crystal; case; method; remark; result
substitutional Nb at the Co site 4.3 Å below the Co/Si-terminated CoSi(100) surface; -; r2SCAN+rVV10 on rescaled rev-vdW-DF2 geometries; "the same calculation in rev-vdW-DF2 missed its lab check on pure metals; the slab may have a lower magnetic state; the clean slab may be magnetic"; substitution energy (Nb taken from solid Nb, Co returned to ferromagnetic solid Co) 2.70 eV
hexagonal MoSi2(10-11) surface (Si-terminated) containing one Sn-on-Mo point defect at a depth of 2.4 Å; -; RPBE on rescaled rev-vdW-DF2 geometries; "the same calculation in rev-vdW-DF2 missed its lab check on pure metals; metastable, as a structure with a displaced host atom lies over 1 eV lower"; "substitution energy (Sn taken from solid α-Sn, Mo returned to solid Mo) 4.61 eV; segregation energy (from the like site 4.6 Å deep, negative if this site is favored) -0.64 eV"
Co/Si-terminated CoSi2(110) with one Si atom 1.9 Å below the surface replaced by Zr; -; BEEF-vdW on rescaled rev-vdW-DF2 geometries; the same calculation in rev-vdW-DF2 missed its lab check on pure metals; "substitution energy (Zr taken from solid Zr, Si returned to solid Si) 0.31 eV; segregation energy (from the like site 3.8 Å deep, negative if this site is favored) -0.15 eV"
Pd placed in a single Ti vacancy 1.3 Å below the γ-TiAl(110) surface with Al termination; Miller indices refer to the four-atom cell; r2SCAN+rVV10 on rescaled rev-vdW-DF2 geometries; "the same calculation in rev-vdW-DF2 missed its lab check on pure metals; the slab may have a lower magnetic state"; "substitution energy (Pd taken from solid Pd, Ti returned to solid Ti) -0.50 eV; segregation energy (from the like site 4.2 Å deep, negative if this site is favored) -0.19 eV"
H in place of one Al atom in the top plane of the Al/Rh-terminated RhAl(110) surface; H sits at the side of the vacancy, whose formation is included; BEEF-vdW on rescaled rev-vdW-DF2 geometries; the same calculation in rev-vdW-DF2 missed its lab check on pure metals; "substitution energy (H taken from gaseous ½ H2, Al returned to solid Al) 2.38 eV; segregation energy (from the like site 4.3 Å deep, negative if this site is favored) -0.55 eV"
TiN(100) with one Ti at 4.2 Å depth replaced by Ga; -; rev-vdW-DF2; this method missed its lab check on pure metals; substitution energy (Ga taken from gaseous GaH3 minus 3/2 H2, Ti returned to solid Ti) 2.98 eV
Pd atom occupying an W site in amorphous W2C; unweighted average over sites; RPBE on r2SCAN geometries; "not checked against measurements; a learned potential made the glass"; substitution energy (against bulk Pd and bulk W) 0.43 eV
S_Si in Ti5Si3(0001) (top surface layer, Si/Ti-terminated); -; rev-vdW-DF2; this method missed its lab check on pure metals; substitution energy (S taken from gaseous H2S minus H2, Si returned to solid Si) -2.27 eV
Hf in place of one Ta atom 0.9 Å below the N-terminated ε-TaN(10-11) surface; -; RPBE on rescaled rev-vdW-DF2 geometries; the same calculation in rev-vdW-DF2 missed its lab check on pure metals; "substitution energy (Hf taken from solid Hf, Ta returned to solid Ta) -0.92 eV; segregation energy (from the like site 3.3 Å deep, negative if this site is favored) -0.32 eV"
Au atom occupying an Ta site in amorphous Ir45Ta55; unweighted average over sites; r2SCAN meta-GGA; "not checked against measurements; a learned potential made the glass; only 2 sites gave a value"; substitution energy (against bulk Au and bulk Ta) 0.97 eV
stepped Ru(10-15) with one Ru atom at a depth of 2.3 Å replaced by H; H displaced to one side of the vacant site, energy includes forming the vacancy; r2SCAN+rVV10 on rescaled rev-vdW-DF2 geometries; "the same calculation in rev-vdW-DF2 missed its lab check on pure metals; metastable, as the impurity lies lower away from the site"; "substitution energy (H taken from gaseous ½ H2, Ru returned to solid Ru) 1.93 eV; segregation energy (from the like site 3.9 Å deep, negative if this site is favored) -0.61 eV"
Si/Ti-terminated TiSi(210) with one Ti atom 0.4 Å below the surface replaced by Cu; b < c < a setting; r2SCAN+rVV10 on rescaled rev-vdW-DF2 geometries; the same calculation in rev-vdW-DF2 missed its lab check on pure metals; "substitution energy (Cu taken from solid Cu, Ti returned to solid Ti) 1.51 eV; segregation energy (from the like site 5.1 Å deep, negative if this site is favored) -1.60 eV"
Ta atom occupying an Ru site in amorphous Ru72B28; unweighted average over sites; PBEsol on r2SCAN geometries; "not checked against measurements; a learned potential made the glass"; substitution energy (against bulk Ta and bulk Ru) -0.96 eV
substitutional Sb at the Al site 2.1 Å below the Al/Ru-terminated RuAl(110) surface; -; r2SCAN+rVV10 on rescaled rev-vdW-DF2 geometries; "the same calculation in rev-vdW-DF2 missed its lab check on pure metals; the slab may have a lower magnetic state"; "substitution energy (Sb taken from gaseous SbH3 minus 3/2 H2, Al returned to solid Al) -0.30 eV; segregation energy (from the like site 4.2 Å deep, negative if this site is favored) 0.05 eV"
Pd in place of one Ti atom 4.0 Å below the Al-terminated Al3Ti(110) surface; -; r2SCAN+rVV10 on rescaled rev-vdW-DF2 geometries; the same calculation in rev-vdW-DF2 missed its lab check on pure metals; substitution energy (Pd taken from solid Pd, Ti returned to solid Ti) 0.04 eV
Re atom occupying an Zr site in amorphous Ru50Zr50; unweighted average over sites; r2SCAN meta-GGA; "not checked against measurements; a learned potential made the glass; only 1 site gave a value"; substitution energy (against bulk Re and bulk Zr) 1.99 eV
substitutional Zn on one Si site 5.6 Å below the Si-terminated ZrSi2(021) surface; axes c < a < b; rev-vdW-DF2; this method missed its lab check on pure metals; substitution energy (Zn taken from solid Zn, Si returned to solid Si) 0.72 eV
Nb_Ti in C49-TiSi2(021) (Si termination, site depth 4.2 Å); cell axes ordered a < c < b; RPBE on rescaled rev-vdW-DF2 geometries; "the same calculation in rev-vdW-DF2 missed its lab check on pure metals; the real surface would probably be partly covered by its own adatoms"; "substitution energy (Nb taken from solid Nb, Ti returned to solid Ti) 0.16 eV; segregation energy (from the like site 4.5 Å deep, negative if this site is favored) -0.06 eV"
one S atom filling a single Si vacancy 0.4 Å beneath the Sc-terminated (010) facet of ScSi; axes labelled so that c < a < b, relaxed S sits off its lattice site; r2SCAN+rVV10 on rescaled rev-vdW-DF2 geometries; the same calculation in rev-vdW-DF2 missed its lab check on pure metals; substitution energy (S taken from gaseous H2S minus H2, Si returned to solid Si) -1.88 eV
Zn atom occupying an Ta site in amorphous Ru50Ta50; unweighted average over sites; PBEsol on r2SCAN geometries; "not checked against measurements; a learned potential made the glass; only 2 sites gave a value"; substitution energy (against bulk Zn and bulk Ta) 0.64 eV
Na atom occupying an Nb site in amorphous Ni60Nb40; unweighted average over sites; PBEsol on r2SCAN geometries; "not checked against measurements; a learned potential made the glass; only 2 sites gave a value"; substitution energy (against bulk Na and bulk Nb) 2.31 eV
Zr in place of one Cu atom 2.1 Å below the Cu(111) surface; -; r2SCAN+rVV10 on rescaled rev-vdW-DF2 geometries; the same calculation in rev-vdW-DF2 missed its lab check on pure metals; "substitution energy (Zr taken from solid Zr, Cu returned to solid Cu) 0.55 eV; segregation energy (from the like site 4.1 Å deep, negative if this site is favored) -0.16 eV"
substitutional Zr at the Al site 2.1 Å below the Al/Ni-terminated NiAl(110) surface; -; rev-vdW-DF2; this method missed its lab check on pure metals; "substitution energy (Zr taken from solid Zr, Al returned to solid Al) 0.73 eV; segregation energy (from the like site 4.2 Å deep, negative if this site is favored) -0.27 eV"
Ge on Ta's site in amorphous TaC; mean over sites; RPBE on r2SCAN geometries; "not checked against measurements; a learned potential made the glass"; substitution energy (against bulk Ge and bulk Ta) 3.35 eV